Computed values

PBEsol on HSE06 bands with spin–orbit coupling predicts that cubic boron monophosphide has an electron mobility averaged over all directions at 300 K of 1388 cm² V⁻¹ s⁻¹, a μn (∥ stress, 300 K) of 1388 cm² V⁻¹ s⁻¹, a mean electron mobility transverse to the applied stress at 300 K of 1388 cm² V⁻¹ s⁻¹, a Tr(μh)/3 at T = 300 K of 1020 cm² V⁻¹ s⁻¹, a 300 K mobility of holes in the loading direction of 1020 cm² V⁻¹ s⁻¹ and a mean hole mobility transverse to the applied stress at 300 K of 1020 cm² V⁻¹ s⁻¹. Experiment gives it an electron mobility of 40 cm²/(V s) (300 K) and a hole mobility of 500 cm²/(V s) (adamantine, 300 K, Hall mobility).
PBEsol on HSE06 bands with spin–orbit coupling predicts that B2PSb (space group R3m) (+2% biaxial strain in the (0001) plane) has an electron mobility averaged over all directions at 300 K of 378.4 cm² V⁻¹ s⁻¹, a directionally averaged electron mobility in the plane of the applied strain at T = 300 K of 418.0 cm² V⁻¹ s⁻¹ and an out-of-plane electron mobility at 300 K under in-plane strain of 299.0 cm² V⁻¹ s⁻¹.